Simulation summary

r²SCAN+SOC gives neutral Va_C in TaZr3C2N2 (R-3m) (calculated in a cell of 32 atoms) a N(E) within ~0.4 eV of EF of 0.290 states/eV per atom.
AM05 predicts that a neutral Te vacancy (site 3 of 4) in Zn3Al2Te6 (R3) (33-atom cell, from the pure elements) (remark: doubtful: it includes the strain energy of another functional's geometry) has a defect formation energy of 2.48 eV.
PET-MAD-S 1.6 (machine-learned potential) predicts that Bi_Sn (site 1 of 2) in Sn4ZrHf2Au4 (Fmm2) (1 of 12 replaced) has an energy of substitution of 0.72 eV.
EV93 predicts that BiInS2 (C2/m) has a computed bandgap energy of 0.00 eV.
rMS-RPBEl predicts that Cu_Pd in Al6PdCa (P4/mmm) (1 of 4 replaced) has a N(E) within ~0.4 eV of EF of 0.268 states/eV per atom.
DFT-HSE06 predicts that Ta_Hf (13-fold site) in Pd4Hf3Ge2Si2 (C2/m) (1 of 9 replaced) has a N(E) within ~0.4 eV of EF of 0.259 states/eV per atom.
r²SCAN+SOC gives In_Zn (site 2 of 2) in ZnRh3 (R-3m) (1 of 9 replaced) (remark: doubtful: it includes the strain energy of another functional's geometry) an energy of substitution of -0.01 eV.
DFT-r2SCAN gives the (101) surface of Y5Sc4In4 (I4/m) (8.8 Å film) a work function of 3.28 eV.